First-principles data

According to MS2, Cu₄Ru in R-3m (remark: doubtful: it includes the strain energy of another functional's geometry) has an energy of formation of 0.14 eV per atom.

According to LAK, brannerite-type thorium titanate (+3% strain applied along the [001] axis) has a calculated smallest direct gap of 3.854 eV.

At the MACE-MPA-0 (machine-learned potential) level, SnHfLaKO₆ in P4mm (+3.6% equibiaxial strain in (001), other strain components zero) shows an energy relative to the unstrained cell of 36.18 meV/atom and a mean in-plane stress, positive in tension of 10.54 GPa.

According to r2SCAN, Mn₂BiK₃O₆ in Fddd has a net moment of 0.00 μB per atom.

According to rev-vdW-DF2, Ga₂Cd₂O₅ in P-3m1 (under an applied pressure of 2 GPa) (remark: without LO-TO splitting) has a top optical phonon of 514 cm⁻¹.

At the SevenNet-0 (machine-learned potential) level, Sn₃TiSe₈ in R-3m shows an elastic constant C44 of 9.67 GPa, a Poisson's ratio (Hill average) of 0.304, a longitudinal speed of sound in a polycrystal of 2.734 km/s, a transverse speed of sound in a polycrystal of 1.450 km/s and an elastic Debye temperature of 161.0 K.

At the HSE06 level, Ga₃In₂BSb₆ in P3m1 shows a calculated band gap of 0.00 eV.

At the PBEsol level, SbTe₄ in P4/mcc (same cell size and shape as NbTe₄) shows a mean distance to the nearest neighbour of 2.908 Å and a mean distance from the Sb site to its 8 nearest neighbours of 3.182 Å.

According to PBEsol, Si₈CGe₇ in Amm2 (-1% strain applied along the [100] axis) has a calculated band gap of 0.00 eV.

At the PET-OMAD-S (machine-learned potential) level, CaMgZn4As4 in P2/m (-3.6% biaxial strain in the (001) plane) shows a lowest optical phonon at the zone centre (negative if imaginary) of 66.94 cm⁻¹.

At the MACE-MPA-0 (machine-learned potential) level, wurtzite aluminum phosphide (remark: without LO-TO splitting) shows a top optical phonon of 397 cm⁻¹.

At the PBE0@PBE level, Sr3ZrHf2O9 in P4/mmm (-1.5% biaxial strain in the (001) plane) shows a calculated band gap of 6.12 eV.

At the PBEsol level, Zn₂NiLa in Cmmm (+3.6% strain applied along the [010] axis) shows a longest distance from La to its first shell of neighbours of 3.466 Å and a mean transverse strain of -1.440 %.

According to PBEsol, γ-Ge3N4 in Fd-3m has a volume of 10.0 Å³ per atom.

At the PBE level, Ag₂IBr in P4/nmm shows an energy of formation of -0.33 eV per atom.

According to WC, VTaN₂ in Pmm2 (remark: doubtful: it includes the strain energy of another functional's geometry) has an energy of formation of -1.30 eV per atom.